Simulation summary

A Ga atom (neighbours O at 1.80, 1.87 and 1.96 Å; nearest metal Ga at 2.86 Å; 4.01 Å from the defect) with the most spin in its sphere at an O vacancy holding one H (charge 0; as H on metal; the missing O was bonded to 2 In and 2 Ga; nearest metals Ga at 1.7 Å, Ga at 2.3 Å, In at 2.4 Å, In at 2.6 Å and Ga at 3.6 Å) in amorphous In-Ga mixed oxide with a molar In-to-Ga ratio of 1:2 was studied in HSE06 on r²SCAN geometries (remark: not checked against measurements; a learned potential made the glass; it may ionize in a larger cell; this method's Ga and In couplings were 30 to 70% too small in two measured radicals; the isotropic part lacks core polarization; this form is never the stable one in HSE06), where its isotropic ⁶⁹Ga hyperfine coupling equals 3146 MHz, its principal ⁶⁹Ga hyperfine value (smallest in size) equals 3081 MHz, its principal ⁶⁹Ga hyperfine value (middle in size) equals 3084 MHz and its principal ⁶⁹Ga hyperfine value (largest in size) equals 3272 MHz.

Within HSE06 on r²SCAN geometries, a Ga atom (neighbours O at 1.82, 1.84, 1.85 and 1.85 Å; nearest metal In at 3.03 Å; 4.74 Å from the defect) at an O vacancy with one H 2.3 Å away (charge 0; as H on metal; the missing O was bonded to 1 Ga and 2 Zn; the metals nearest to the vacant site are Ga at 1.6 Å, Zn at 2.0 Å, Zn at 2.7 Å, Ga at 3.0 Å and Ga at 3.7 Å) in amorphous InGaZnO4 of low density (5.53 g/cm³) (remark: not checked against measurements; a learned potential made the glass; the structure isn't a minimum in HSE06; it may ionize in a larger cell; this method's Ga and In couplings were 30 to 70% too small in two measured radicals; the isotropic part lacks core polarization; this form is never the stable one in HSE06) is found to have an isotropic ⁶⁹Ga hyperfine coupling of 45.5 MHz, a principal ⁶⁹Ga hyperfine value (smallest in size) of 43.6 MHz, a principal ⁶⁹Ga hyperfine value (middle in size) of 43.7 MHz and a principal ⁶⁹Ga hyperfine value (largest in size) of 49.2 MHz.

A Ga atom (neighbours O at 1.81, 1.82, 1.87 and 1.88 Å; nearest metal Ga at 3.10 Å; 4.89 Å from the defect) at an O vacancy holding one H (charge 0; as H on metal; the missing O was bonded to 2 Ga and 2 Zn; nearest metals Zn at 1.8 Å, Ga at 1.9 Å, Ga at 2.0 Å, Zn at 2.2 Å and Ga at 3.3 Å) in amorphous Ga-Zn mixed oxide with a molar Ga-to-Zn ratio of 5:1 was studied in HSE06 on r²SCAN geometries (remark: not checked against measurements; a learned potential made the glass; it may ionize in a larger cell; this method's Ga and In couplings were 30 to 70% too small in two measured radicals; the isotropic part lacks core polarization; this form is never the stable one in HSE06), where its isotropic ⁶⁹Ga hyperfine coupling equals 150 MHz, its principal ⁶⁹Ga hyperfine value (smallest in size) equals 145 MHz, its principal ⁶⁹Ga hyperfine value (middle in size) equals 145 MHz and its principal ⁶⁹Ga hyperfine value (largest in size) equals 158 MHz.

Within HSE06 on r²SCAN geometries, a Ga atom (neighbours O at 1.83, 1.85 and 1.94 Å; nearest metal Zn at 2.84 Å; 1.85 Å from the defect) with the most spin in its sphere at an O vacancy (charge +1; the missing O was bonded to 2 Ga and 1 Zn; nearest metals Ga at 1.9 Å, Zn at 2.5 Å, Zn at 2.9 Å, Ga at 3.2 Å and Ga at 3.5 Å) in amorphous Ga-Zn mixed oxide with a molar Ga-to-Zn ratio of 2:1 (remark: not checked against measurements; a learned potential made the glass; this method's Ga and In couplings were 30 to 70% too small in two measured radicals; the isotropic part lacks core polarization; this form is never the stable one in HSE06) is found to have an isotropic ⁶⁹Ga hyperfine coupling of 2857 MHz, a principal ⁶⁹Ga hyperfine value (smallest in size) of 2786 MHz, a principal ⁶⁹Ga hyperfine value (middle in size) of 2787 MHz and a principal ⁶⁹Ga hyperfine value (largest in size) of 3000 MHz.